Formula & System & Theory & Remark & Result \\
\hline
a free-standing (011) film of 8 cation layers cut from monoclinic (P21/c) HfO2 & at -3% biaxial strain, bare & r2SCAN+rVV10 & not checked against measurements & E_surf (mean of both faces, relative to the equally strained crystal) 1.99 J/m²; energy above the unstrained bulk P21/c phase 612.9 meV per cation; energy of the bulk counterpart under the same strain above the strain-free bulk P21/c phase 69.7 meV per cation; absolute vacuum-level difference between the two surfaces 0.00 eV \\
substrate-free Hf₀.₅Zr₀.₅O₂ film with a thickness of 6 cation layers, cut parallel to the (100) plane of the polar Pca21 crystal & c-axis polarization, alternating hafnium and zirconium planes, NH₃ uptake of 2 per 26 Å² per side & LDA on r2SCAN+rVV10 geometries & not checked against measurements & E_surf (mean of both faces, relative to the crystal and free NH3 at 0 K) 0.19 J/m²; energy above the monoclinic bulk (space group P21/c), with NH₃ referenced to the free molecule at 0 K 94.2 meV per cation; parent-crystal ΔE vs. bulk monoclinic (P21/c) 43.3 meV per cation; reaction energy per NH₃ taken up by the bare film (negative if exothermic) -1.297 eV \\
a free-standing (111) film of 5 cation layers cut from polar orthorhombic (Pca21) ZrO2 & polar axis c, with 1 × (OH⁻ added on the positive face and H⁺ added on the negative face) per 46 Å² cell & LDA on r2SCAN+rVV10 geometries & not checked against measurements & E_surf (mean of both faces, relative to the crystal and free H2O at 0 K) 1.10 J/m²; energy above the monoclinic bulk (space group P21/c), with H₂O referenced to the free molecule at 0 K 353.4 meV per cation; parent-crystal ΔE vs. bulk monoclinic (P21/c) 40.1 meV per cation; total-energy change per pair of compensating surface charges, relative to the bare film, with H₂O consumed (negative if favored) -2.495 eV \\